Computed values

Compound & Symmetry & Case & Functional & Remark & γ_surf [J/m^2] \\
\hline
(101) monoclinic B3HO5 surface & P21 & - & r2SCAN & - & 0.40 \\
Mn2CoBe & P42/mnm & (100) surface & r2SCAN & - & 2.15 \\
Y2Mn3Ga & R-3m & (02-21) surface & r2SCAN & - & 1.40 \\
orthorhombic CrO2 (chromium oxide) & Pmmn & (001)-oriented surface & r2SCAN+rVV10 & - & 0.24 \\
tetragonal Hf5MnSb2 (hafnium manganese antimonide) & I4/mcm & (210)-oriented surface & r2SCAN & - & 1.50 \\
(201) tetragonal CdPo surface & P42/mnm & - & r2SCAN & perhaps lowered by a distortion & 0.18 \\
(331) cubic Mn-Cu-Ga compound Mn2CuGa surface & Fm-3m & - & r2SCAN & - & 1.55 \\
(001) orthorhombic BaKMoNbO6 surface & Fddd & - & r2SCAN & - & 1.07 \\
orthorhombic CdBiAs (cadmium bismuth arsenide) & I212121 & (121)-oriented surface & r2SCAN+rVV10 & - & 0.55 \\
(101) tetragonal Mn-Fe compound MnFe8 surface & I4/mmm & - & r2SCAN & - & 2.38 \\
(111) L12 Pt3V surface & - & - & r2SCAN & - & 1.93 \\
triclinic InVO4 (indium vanadium oxide) & P-1 & (11-1)-oriented surface & r2SCAN & - & 0.64 \\
(21-31) rhombohedral O12SbSc6 surface & R-3 & - & r2SCAN & - & 0.85 \\
Ni12Be5AlSi6 & P3 & (12-31) surface, no spin & r2SCAN & - & 2.19 \\
orthorhombic CaNbO3 (calcium niobium oxide) & Pnma & (111)-oriented surface & r2SCAN & - & 1.50 \\
(10-13) hexagonal La-Pd compound LaPd5 surface & P6/mmm & - & r2SCAN & - & 1.58 \\